TiN(111), with a full layer of O in the places of the next N, and H on one O in three, Cl atom (in Cl5Si2; bonded to Si; one of 5 alike) of the adsorbed product of the step O-H* + Si2Cl6 → O-Si(SiCl3)Cl2* + HCl (SiCl3 = trichlorosilyl), coverage 1.08 per nm²; PBEsol ΔSCF on r2SCAN+rVV10 geometries (remark: not checked against measurements; an idealized termination; the product may have lower forms; the hole is probably overscreened in this small cell; a charge-transfer final state, so the main line may lie higher); ΔBE(Cl 2p3/2) vs. Cl bonded to Si in Si2Cl6(g) (adsorbate-free surface work function Φ added): -2.42 eV
clean (111) surface of iridium, Cl atom (bonded to 3 Ir of the surface) of the adsorbed product of the step TaCl5 → TaCl4* + Cl*, coverage 0.98 per nm²; PBEsol ΔSCF on r2SCAN+rVV10 geometries (remark: not checked against measurements; the product may have lower forms); ΔEB(Cl 2p3/2) + Φ(adsorbate-free surface), relative to the average over 5 Cl bonded to Ta in gaseous TaCl5: -1.47 eV
bare cubic TaN(100), distorted, Cl atom (bonded to 2 Ta of the surface) of reacted SiCl2 (split into ClSi (on N and Ta) and Cl (on Ta)), coverage 0.65 per nm²; RPBE ΔSCF on r2SCAN+rVV10 geometries (remark: not checked against measurements; the thin slab distorts; the surface is metastable, as it has a lower form; includes a rearrangement of the slab; the slab is probably too thin, so it may be 0.4 eV off; other products may be lower); ΔBE(Cl 2p3/2) vs. Cl bonded to Si in SiCl2(g) (adsorbate-free surface work function Φ added): -3.76 eV
bare monoclinic ZrO2(-111), Cl atom (bonded to Al) of intact adsorbed AlCl3, coverage 0.75 per nm²; PBEsol ΔSCF on r2SCAN+rVV10 geometries (remark: not checked against measurements; at best metastable, as a reacted form is lower); ΔBE(Cl 2p3/2) vs. Cl bonded to Al in AlCl3(g): -2.40 eV
hydroxylated m-HfO2(-111) slab with 2.3 singly coordinated and 2.3 bridge-bonded OH groups per nm² of surface, Cl atom (in Cl2P; bonded to P) of reacted PCl3 (split into Cl2P (on Hf and O) and Cl (on Hf)), coverage 0.76 per nm²; HSE06 ΔSCF on r2SCAN+rVV10 geometries (remark: not checked against measurements; other products may be lower); ΔBE(Cl 2p3/2) vs. Cl bonded to P in PCl3(g): -2.04 eV
gaseous chlorine trifluoride (ClF3), Cl atom (bonded to 3 F), isolated molecule; CCSD(T) with a fixed core hole on r2SCAN+rVV10 geometries; ΔBE(Cl 2p3/2) vs. Cl bonded to H in HCl(g): 5.47 eV
bare TiSi2 (001) substrate (C54 phase), Cl atom (in Cl3W; bonded to W) of reacted WCl6 (split into Cl3W (on Si and Ti) and 3 × Cl (on Ti)), coverage 0.64 per nm²; PBEsol ΔSCF on r2SCAN+rVV10 geometries (remark: not checked against measurements; the thin slab distorts; the surface is metastable, as it has a lower form; other products may be lower; a charge-transfer final state, so the main line may lie higher); ΔBE(Cl 2p3/2) vs. Cl bonded to W in WCl6(g) (adsorbate-free surface work function Φ added): -3.97 eV
(2×1)-reconstructed Si(100) surface with each dimer atom capped by one Br, Cl atom (in Cl2MoO2; bonded to Mo; one of 2 alike) of reacted MoO2Cl2 (turned into BrCl2MoO2 (with Br from the slab, on Si)), coverage 0.85 per nm²; HSE06 ΔSCF on r2SCAN+rVV10 geometries (remark: not checked against measurements; other products may be lower; less sure, as electrons probably drifted into a level that the hole pulls down); ΔBE(Cl 2p3/2) vs. Cl bonded to Mo in MoO2Cl2(g): -2.95 eV
α-cristobalite SiO2(101) with 4.9 Cl per nm², Cl atom (in CH3AlCl; bonded to Al) of reacted AlMe2Cl (split into CH3AlCl2 (with Cl from the slab, on Cl) and CH3 (on Si)), coverage 0.61 per nm²; PBEsol ΔSCF on r2SCAN+rVV10 geometries (remark: not checked against measurements; other products may be lower); ΔBE Cl 2p3/2 vs. gaseous AlMe2Cl reference (Cl bonded to Al): -0.70 eV
bare Si0.5Ge0.5(100), with buckled dimers (p(2×2)), Cl atom (in Cl3Si; bonded to Si; one of 3 alike) of reacted SiCl4 (split into Cl3Si (on Ge) and Cl (on Si)), coverage 0.82 per nm²; PBEsol ΔSCF on r2SCAN+rVV10 geometries (remark: not checked against measurements; one random arrangement of the alloy; other products may be lower); ΔBE(Cl 2p3/2) vs. Cl bonded to Si in SiCl4(g): -2.06 eV
clean (111) surface of silver, Cl atom (bonded to 3 Ag of the surface) of the adsorbed product of the step MoO2Cl2 → MoO2Cl* + Cl*, coverage 0.87 per nm²; r2SCAN ΔSCF on r2SCAN+rVV10 geometries (remark: not checked against measurements; the product may have lower forms); ΔBE(Cl 2p3/2) vs. Cl bonded to Mo in MoO2Cl2(g) (adsorbate-free surface work function Φ added): -4.47 eV; Cl 2p3/2 BE shift, initial-state part (adsorbate-free surface WF added, reference: Cl bonded to Mo in gas-phase MoO2Cl2): -1.64 eV; electronic relaxation part of the work-function-corrected chlorine 2p3/2 XPS shift vs. Cl attached to Mo in MoO2Cl2 vapour (Φ of the adsorbate-free surface added): -2.83 eV
clean (110) surface of tantalum, Cl atom (bonded to 3 Ta of the surface; one of 2 alike) of the adsorbed product of the step SiH2Cl* → SiH2* + Cl* (earlier: SiH2Cl2 dissociates at its bond to Cl), coverage 0.81 per nm²; RPBE ΔSCF on r2SCAN+rVV10 geometries (remark: not checked against measurements; the product may have lower forms); ΔBE(Cl 2p3/2) vs. Cl bonded to Si in SiH2Cl2(g) (adsorbate-free surface work function Φ added): -1.99 eV
clean β-Si3N4(10-10) surface, Cl atom (in BCl2; bonded to B; one of 2 alike) of reacted BCl3 (split into BCl2 (on N) and Cl (on Si)), coverage 0.76 per nm²; PBEsol ΔSCF on r2SCAN+rVV10 geometries (remark: not checked against measurements; other products may be lower); ΔBE(Cl 2p3/2) vs. Cl bonded to B in BCl3(g): -1.52 eV
clean Si-Co-Si trilayer-terminated CoSi2(111), Cl atom (bonded to Ta; Cl-Ta 2.36 Å) of intact adsorbed TaCl5, coverage 0.91 per nm²; r2SCAN ΔSCF on r2SCAN+rVV10 geometries (remark: not checked against measurements; at best metastable, as a reacted form is lower; a charge-transfer final state, so the main line may lie higher); ΔEB(Cl 2p3/2) + Φ(adsorbate-free surface), relative to the average over 5 Cl bonded to Ta in gaseous TaCl5: -2.95 eV; final-state (screening) part of the Cl 2p3/2 shift (relative to Cl bonded to Ta in gaseous TaCl5, a mean over 5 such atoms, after adding the adsorbate-free surface's work function): -2.03 eV
Ru(0001) slab with H adatoms in threefold fcc sites at full monolayer coverage, Cl atom (bonded to In; one of 3 alike) of intact adsorbed InCl3, coverage 0.99 per nm²; r2SCAN ΔSCF on r2SCAN+rVV10 geometries (remark: not checked against measurements); ΔBE(Cl 2p3/2) vs. Cl bonded to In in InCl3(g) (adsorbate-free surface work function Φ added): -3.53 eV; Cl 2p3/2 BE shift, initial-state part (adsorbate-free surface WF added, reference: Cl bonded to In in gas-phase InCl3): -1.53 eV; electronic relaxation part of the work-function-corrected chlorine 2p3/2 XPS shift vs. Cl attached to In in InCl3 vapour (Φ of the adsorbate-free surface added): -2.00 eV
bare zinc-blende ZnS(110), Cl atom (bonded to 3 Zn of the surface) of reacted SiCl4 (split into Cl3Si (on S and Zn) and Cl (on Zn)), coverage 0.82 per nm²; HSE06 ΔSCF on r2SCAN+rVV10 geometries (remark: not checked against measurements; other products may be lower); ΔBE(Cl 2p3/2) vs. Cl bonded to Si in SiCl4(g): -2.03 eV